{"compound": "orthorhombic Ag3GaAl2", "space_group": "Pmmn, orthorhombic", "system": "neutral interstitial H (H_i), supercell of 24 atoms", "method": "DFT (LDA)", "electronic DOS in a window of about ±0.4 eV centered on the Fermi energy [states/eV per atom]": 0.230}
{"compound": "NiGaO3", "system": "(001) thin film, film thickness ca. 9 Å, {0001} surface in the underlying hexagonal setting, In substitution at the outermost Ga positions", "method": "DFT-r2SCAN", "ionization potential [eV]": 4.64}
{"compound": "rhombohedral Y4Zn3Al(10-10) slab", "space_group": "R-3m, rhombohedral", "system": "5.8 Å thick film", "method": "DFT-HSE06", "E_vac − E_F [eV]": 3.26}
{"compound": "orthorhombic CaCoGa4", "space_group": "Pmma, orthorhombic", "method": "DFT-HSE06", "remark": "doubtful: it includes the strain energy of another functional's geometry", "formation energy from the elements [eV atom⁻¹]": -0.33}
{"compound": "YIr3", "space_group": "C2/m", "system": "(100) surface, 12.9 Å film", "method": "DFT-r2SCAN", "electronic DOS in a window of about ±0.2 eV centered on the Fermi energy [states/eV per atom]": 0.884}
{"compound": "tetragonal Sc4SbTe3(100) slab", "space_group": "I4/mmm, tetragonal", "system": "5.8 Å thick film", "method": "DFT-r2SCAN", "surface energy γ [J/m²]": 0.33}
{"compound": "tetragonal Sc3MnNi2(110) slab", "space_group": "P4/mmm, tetragonal", "system": "8.8 Å thick film", "method": "DFT-PBEsol", "surface energy γ [J/m²]": 1.44}
{"compound": "CoPt7", "space_group": "Fm-3m", "method": "DFT-r2SCAN", "density ρ [g/cm³]": 19.81, "average distance from each atom to its closest neighbor [Å]": 2.764, "lattice parameter a [Å]": 7.817, "Co–neighbour distance averaged over the 12 closest atoms [Å]": 2.764, "Pt–neighbour distance averaged over the 12 closest atoms [Å]": 2.764}
{"compound": "monoclinic Rb2MgZn2Se4(010) slab", "space_group": "C2/m, monoclinic", "system": "8.0 Å thick film", "method": "DFT-r2SCAN", "conduction band minimum below the vacuum level [eV]": 2.66}
{"compound": "orthorhombic BiInO3", "space_group": "Pnma, orthorhombic", "system": "Ge at the Bi position (GeBi), 1 in every 8 substituted", "method": "DFT-HSE06", "theoretical largest spacing between adjacent energy levels near the Fermi level [eV]": 1.966, "theoretical energy of the lowest unoccupied state relative to the highest occupied state [eV]": 1.966, "net μ_spin per cell [Bohr magnetons]": 1, "maximum site-projected spin moment [Bohr magnetons]": 0.167}
{"compound": "tetragonal Ti5AlPb2(101) slab", "space_group": "I4/mcm, tetragonal", "system": "11.6 Å thick film", "method": "DFT-r2SCAN", "theoretical energy gap [eV]": 0.00}
{"compound": "tetragonal BaFe2Si2(101) slab", "space_group": "I4/mmm, tetragonal", "system": "7.6 Å thick film", "method": "DFT-HSE06", "total magnetic moment per atom [μB per atom]": 1.13}